Calculated properties

r²SCAN gives Zr8In4Cd3Ga (I4/mmm) (uniaxial [001] strain of -1.5%, laterally clamped) an average nearest-neighbor distance ⟨d_NN⟩ of 3.048 Å, a shortest In nearest-neighbour distance of 3.106 Å and a longest In–neighbour distance in the first coordination sphere of 3.141 Å.

r²SCAN gives YbGa2P2 (P-3m1) a formation energy per atom of -0.58 eV atom⁻¹.

r²SCAN predicts that GdVO4 (P4/nbm) has a calculated electronic band gap of 2.54 eV.

HSE06+BSE predicts that θ-Al2O3 (C2/m) (+3.38% shear strain between [100] and [010]) has a 589 nm refractive index with excitonic contributions included of 1.803. In the lab, unstrained Al2O3 (phase not stated) shows a refractive index of 1.76 (mean index).

PBEsol predicts that Y4Zn3Ga (R-3m) has a density of states within about 0.2 eV of the Fermi energy of 0.948 states/eV per atom.

PBEsol predicts that Fe5Al3 (Cmmm) has an optical reflectivity at a wavelength of 589 nm of 57.78 %, a refractive index at 589 nm of 3.260 and a refractive index at 193 nm of 1.839.

r²SCAN gives LaPd4Al3 (C2/m) ((0001) in-plane biaxial strain of +2%) a longest La–neighbour distance in the first coordination sphere of 3.168 Å and a strain perpendicular to the (0001) plane of -1.837 %.

HSE12s predicts that Na3VSSe3 (R3m) (remark: without LO-TO splitting) has a highest phonon wavenumber at q = 0 (without LO–TO splitting) of 492 cm^-1.

r²SCAN predicts that Dy2Si2O7 (C2/m) has a formation energy per atom of -3.50 eV atom⁻¹.

optB88-vdW gives Nb2BiN6 (C2/m) (lattice parameters set to Nb2BiO6 values) a density of states within about 0.2 eV of the Fermi energy of 0.967 states/eV per atom.

HSE06 gives AgAuZnSiS4 (I-4) (+2% biaxial strain in the (001) plane) a CBM effective mass of 0.21 mₑ.

PBEsol predicts that Ta2Nb3Pd (Cmmm) has a bulk modulus of 200 GPa.